First-principles data

Pd on AlGaAs₂(001); DFT (r2SCAN); interface energy: -1.16 J/m^2
La4Rh3 on Si(111); DFT (r2SCAN); interface energy: -0.21 J/m^2